Compound & Symmetry & System & Functional & Result \\
\hline
HfZrV2S8 & C2/m & two-dimensional structure, 2L & r2SCAN & magnetic moment 0.17 μ_B/atom \\
La2GaTe & Cmcm & - & PBEsol & formation energy -1.07 eV/atom \\
BaIn2S2Se2 & Cccm & Ba_In^× defect, 28-atom host supercell & HSEsol & calculated widest band gap in the vicinity of the Fermi level 2.283 eV; calculated energy separation between the highest filled and lowest empty states 0.000 eV; net magnetic moment of the simulation cell (spin only) 1 μB; largest local spin magnetic moment μ_spin 0.229 μB \\
La2YSn & P4/mmm & Pb_Sn defect, dopant: Pb, 12.5% & r2SCAN & unit cell dimension a 4.863 Å; length of lattice vector c 5.205 Å; average nearest-neighbor distance at the 12-coordinate dopant site 3.543 Å; atomic volume change ΔΩ/Ω0 0.231 % \\
Ca2Pt4ZnSi3 & P-4m2 & Ga substituting for Pt (site 2 of 3), 1 in 16 & PBEsol & near-Fermi-level density of states (DOS, window half-width ≈ 0.4 eV) 0.461 states/eV per atom \\
Ti2Ru & P4/mmm & - & AM05 & near-Fermi-level density of states (DOS, window half-width ≈ 0.4 eV) 0.841 states/eV per atom \\
Co4Ni3 & P6_3/m & (0001) surface plane, 7.9 Å thick & PBEsol & near-Fermi-level density of states (DOS, window half-width ≈ 0.2 eV) 1.228 states/eV per atom; spin polarization near EF -75.69 %; largest local spin magnetic moment μ_spin 1.800 μB \\
Mg2CdO3 & Cc & (0 1 0) surface plane, 15.1 Å thick & PBEsol & conduction band minimum below the vacuum level 3.97 eV \\